First-principles data

We ran optB88-vdW//rev-vdW-DF2 on the decomposition of surface-bound CH₃CH₂OH to surface-bound CH₂CH₂OH and H on Mo(110) with 10.7 coadsorbed F atoms per nm² (supercell area of 1.12 nm²) (remark: the same calculation in rev-vdW-DF2 missed its lab check on clean surfaces' barriers; the layer has a lower arrangement that the search missed; the layer rearranges into a higher form than its reference, and a lower one may exist; any barrier to entering the layer is left out) and found that its transition-state energy referenced to the vapour-phase reactant is -0.31 eV.

When SiH₃OH* dissociation into SiH₃* and OH* on Ru(0001) is calculated with RPBE//rev-vdW-DF2 (remark: it probably has a faster way to split; only an estimate, as no saddle converged; a reactant or product has no intact minimum), the transition-state energy referenced to the vapour-phase reactant is -0.80 eV.